{"formula": "antipolar orthorhombic (Pbca) ZrO₂ co-doped with 12.5 cat.% Gd and 12.5 cat.% Nb", "case": "stress-free, one quasi-random Zr24Gd4Nb4O64 cell", "xc": "DFT-LDA", "remark": "not checked against measurements", "energy relative to the polar Pca21 phase [meV per formula unit]": -9.9}
{"formula": "monoclinic (P21/c) ZrO2 with La on 12.5% of the cation sites and compensating vacancies on 3.12% of the O sites, with the dopants filling adjacent cation planes in turn, normal to the polar phase's b axis", "case": "stress-free, Zr28La4O62 cell", "xc": "DFT (PBEsol)", "remark": "not checked against measurements", "energy relative to the polar Pca21 phase [meV per formula unit]": -15.8}
{"formula": "antipolar orthorhombic (Pbca) Hf0.5Zr0.5O2 with Al on 3.12% of the cation sites, Y on 3.12% of the cation sites and compensating vacancies on 1.56% of the O sites", "case": "stress-free, one quasi-random Hf15Zr15AlYO63 cell", "xc": "DFT-LDA", "remark": "not checked against measurements", "energy relative to the polar Pca21 phase [meV per formula unit]": -17.3}
{"formula": "antipolar orthorhombic (Pbca) HfO₂ co-doped with 3.12 cat.% Sc and 3.12 cat.% Nb", "case": "stress-free, one quasi-random Hf30ScNbO64 cell", "xc": "HSE06 on r2SCAN+rVV10 geometries", "remark": "not checked against measurements", "energy relative to the polar Pca21 phase [meV per formula unit]": -12.7}
{"formula": "tetragonal P42/nmc phase of ZrO₂ with Y (12.5% of cation sites) and Ce (6.25% of cation sites), charge-balanced by vacancies on 3.12% of the O sublattice", "case": "stress-free, one quasi-random Zr26Y4Ce2O62 cell", "xc": "r2SCAN meta-GGA", "remark": "the same calculation in r2SCAN+rVV10 missed its lab check; the polar phase is strongly distorted; the tetragonal cell has distorted in this method", "energy relative to the polar Pca21 phase [meV per formula unit]": -32.0}
{"formula": "(Al, Sc)-codoped Hf₀.₅Zr₀.₅O₂ in the antipolar Pbca structure (6.25% and 6.25% cation substitution, respectively, with compensating vacancies at 3.12% of O sites)", "case": "stress-free, one quasi-random Hf14Zr14Al2Sc2O62 cell", "xc": "DFT (PBEsol)", "remark": "not checked against measurements; a more distorted form of the stress-free polar phase is lower", "energy relative to the polar Pca21 phase [meV per formula unit]": -11.5}
{"formula": "tetragonal (P42/nmc) Hf₀.₅Zr₀.₅O₂:Sr with Sr at a cation-site fraction of 3.12% and compensating V_O at an O-site fraction of 1.56%", "case": "stress-free, one quasi-random Zr16Hf15SrO63 cell", "xc": "r2SCAN+rVV10", "remark": "this method missed its lab check; the tetragonal cell is distorted, and is tetragonal only on average", "energy relative to the polar Pca21 phase [meV per formula unit]": 36.6}
{"formula": "centrosymmetric orthorhombic (Pbcn) HfO₂ with Zr dopants on 50% of the metal sites", "case": "stress-free, one quasi-random Hf16Zr16O64 cell", "xc": "DFT (PBEsol)", "remark": "not checked against measurements", "energy relative to the polar Pca21 phase [meV per formula unit]": 85.9}
{"formula": "antipolar orthorhombic (Pbca) ZrO₂ co-doped with 6.25 cat.% Y and 6.25 cat.% Ta", "case": "stress-free, one quasi-random Zr28Y2Ta2O64 cell", "xc": "DFT-LDA", "remark": "not checked against measurements", "energy relative to the polar Pca21 phase [meV per formula unit]": -13.7}
{"formula": "antipolar orthorhombic (Pbca) ZrO2 with Si on 6.25% of the cation sites and uncompensated vacancies on 1.56% of the O sites", "case": "stress-free, one quasi-random Zr30Si2O63 cell", "xc": "r2SCAN+rVV10", "remark": "not checked against measurements", "energy relative to the polar Pca21 phase [meV per formula unit]": 18.0}
{"formula": "tetragonal HfO₂ in P42/nmc with Ce on 12.5% of cation sites, dopants filling adjacent cation planes in sequence, normal to c of the polar phase", "case": "stress-free, Hf28Ce4O64 cell", "xc": "HSE06 on r2SCAN+rVV10 geometries", "remark": "the same calculation in r2SCAN+rVV10 missed its lab check; the tetragonal cell is distorted, and is tetragonal only on average", "energy relative to the polar Pca21 phase [meV per formula unit]": 41.6}
{"formula": "tetragonal (P42/nmc) Hf0.5Zr0.5O2 with Y on 12.5% of the cation sites, Ti on 6.25% of the cation sites and compensating vacancies on 3.12% of the O sites", "case": "stress-free, one quasi-random Hf13Zr13Y4Ti2O62 cell", "xc": "r2SCAN+rVV10", "remark": "this method missed its lab check; the tetragonal cell is distorted, and is tetragonal only on average", "energy relative to the polar Pca21 phase [meV per formula unit]": -20.9}
{"formula": "monoclinic (P21/c) Hf0.5Zr0.5O2 with Sr on 6.25% of the cation sites and compensating vacancies on 3.12% of the O sites", "case": "stress-free, one quasi-random Hf15Zr15Sr2O62 cell", "xc": "HSE06 on r2SCAN+rVV10 geometries", "remark": "not checked against measurements", "energy relative to the polar Pca21 phase [meV per formula unit]": -39.6}
{"formula": "tetragonal (P42/nmc) ZrO₂:Cd with Cd at a cation-site fraction of 9.38% and compensating V_O at an O-site fraction of 4.69%", "case": "stress-free, one quasi-random Zr29Cd3O61 cell", "xc": "r2SCAN+rVV10", "remark": "this method missed its lab check; the polar phase is strongly distorted; the tetragonal cell is distorted, and is tetragonal only on average", "energy relative to the polar Pca21 phase [meV per formula unit]": -61.2}
{"formula": "tetragonal P42/nmc phase of HfO₂ with La (6.25% of cation sites) and Y (6.25% of cation sites), charge-balanced by vacancies on 3.12% of the O sublattice", "case": "stress-free, one quasi-random Hf28La2Y2O62 cell", "xc": "DFT-LDA", "remark": "the same calculation in r2SCAN+rVV10 missed its lab check; the tetragonal cell is distorted, and is tetragonal only on average", "energy relative to the polar Pca21 phase [meV per formula unit]": -16.1}
{"formula": "vacancy-compensated Nd-doped HfO₂ in the antipolar Pbca structure, 12.5% Nd on cation sites, 3.12% V_O on O sites", "case": "stress-free, one quasi-random Hf28Nd4O62 cell", "xc": "r2SCAN meta-GGA", "remark": "not checked against measurements; the polar phase is strongly distorted", "energy relative to the polar Pca21 phase [meV per formula unit]": -4.0}